Computed values

r²SCAN gives RuAl (space group Pm-3m) a Bader charge of Ru (on the site beside 8 Al and 6 Ru) of -2.05 e and a Bader charge of Al (on the site beside 8 Ru and 6 Al) of 2.05 e.

PBE0-D3(BJ)//ωB97X-D3(BJ) gives the gas-phase ligand exchange Pt(acac)2 + Si2H6 → PtH(acac) + CH3C(O)CHC(CH3)OSiH2SiH3 (acac: acetylacetonate) (remark: not checked against measurements) a ΔrH(298 K) of 134.0 kJ/mol.

r²SCAN + a wind-force scattering model predicts that the hop of a single Ge impurity into an adjacent Ta vacancy in Ta (tantalum) (space group #229) (2.86 Å jump with fractional vector 0.5, 0.5, 0.5) (remark: this method missed its lab check; its sign is often wrong in transition metals) has an electron-wind coefficient K = Z*_wind ρ for current along the jump (negative for a push along the electron flow) of 100 μΩ-cm.

GGA-PBEsol gives Hf5Ir3 (space group #193) (r2SCAN structure) a ρ₀λ product along a (constant mean free path approximation) of 27.3 ×10⁻¹⁶ Ω m², a ρλ along the c axis at constant λ of 11.9 ×10⁻¹⁶ Ω m² and a constant-mean-free-path ρλ (harmonic mean over the three principal axes) of 19.1 ×10⁻¹⁶ Ω m².

r²SCAN+rVV10 gives the reaction S(g) → S(surface) on initially unpassivated nickel (100) surface with sulfur adsorbed to an areal density of 12.5 atoms/nm² (0.96 nm² cell) (remark: this method missed its lab check; a rebuilt layer, which a real surface needn't reach; this coverage is unstable against its neighbours, or a lower structure was missed) a mean reaction energy between zero coverage and this coverage of -4.96 eV.

PBE0-D3(BJ)/SMD//B3LYP-D4 predicts that the aqueous cleavage of the Si-H bond of Si(OSiH3)3-H (a cluster model of silicon's native oxide) by F⁻ with NH4⁺ (3 further explicit waters, etchant at 1 mol/L, its parts already together, associative path) (remark: this method missed its lab check; the change with temperature is unreliable; B3LYP-D4 and ωB97M-V disagree, so the saddle may be misplaced) has a log₁₀(k_TST/s⁻¹) per bond (80 °C, [preassociated etchant] = 1 M) of 0.5.

LC-ωPBE-D3(BJ)/SMD//B3LYP-D4 gives acid hydrolysis of the Si–C bond in the SiCN cluster model Si(NH2)3-CH2SiH3 by aqueous H3O⁺ (3 further explicit waters, etchant at 1 mol/L, associative path) (remark: this method missed its lab check; the change with temperature is unreliable; probably overstates the barrier, as another protonated group would leave first) a log10 of the reaction rate per bond in 1/s from the Eyring equation at 80 °C with 1 M etchant of -8.9 and a log10 of the reaction rate per bond in 1/s from the Eyring equation at 160 °C with 1 M etchant of -4.9.

rev-vdW-DF2 predicts that the reaction N2H4* + CH3O* → CH3OH* + NH2NH* on N-terminated ε-TaN(10-11) has a r(N···H) of the scissile bond in the transition structure of 1.31 Å, a H-O bond length in the transition state (forming bond) of 1.25 Å, a magnitude of the imaginary vibrational wavenumber at the saddle point, slab kept rigid of 1108 cm-1, a net Bader charge on the adsorbate in the activated complex of -0.63 e and a ZPE correction to the forward barrier of -0.16 eV.

PBE0-D3(BJ)//ωB97X-D3(BJ) predicts that the dissociation of an isolated CH2Cl molecule into CH2 and Cl⁻ upon capture of a free electron (remark: not checked against measurements) has a thermodynamic threshold energy at 0 K of 0.60 eV.

rev-vdW-DF2 gives the band of the O-H stretch of hydrogen-bonded OH bonded to two Al and Hf (2 modes per cell) at the reacting site before the step O-H* + O-HfCl3* → (O)2HfCl2* + HCl (earlier: HfCl4 binds at O-H and loses Cl as HCl) on hydroxylated (0001) surface of α-Al2O3 at a bridging OH coverage of 15.3 nm⁻² (1.4 nm² cell) (remark: such values missed their lab check in r2SCAN+rVV10) an intensity-weighted mean harmonic frequency of 3208 cm-1.

optB88-vdW//rev-vdW-DF2 predicts that cyclo[CH2CHCHCH2CHCHCHCH]* → cyclo[CH2CHCHCHCHCHCHCH]* + H* on Cu(111) (remark: the same calculation in rev-vdW-DF2 missed its lab check) has a barrier height from the adsorbed reactant to the transition state of 0.71 eV and a transition-state energy relative to the gas-phase reactant of -0.06 eV.

binary-encounter-Bethe (BEB) theory on Hartree-Fock orbitals with an ωB97M-V threshold predicts that gaseous SiCl3(Me-amd) (name: trichloro(N,N'-dimethylacetamidinato)silane) (remark: not checked against measurements) has a Maxwellian EII rate coefficient at kT_e = 2 eV of 4.9e-16 m³/s, a Maxwellian EII rate coefficient at kT_e = 3 eV of 4.3e-15 m³/s, a Maxwellian EII rate coefficient at kT_e = 5 eV of 3e-14 m³/s and a Maxwellian EII rate coefficient at kT_e = 10 eV of 1.6e-13 m³/s.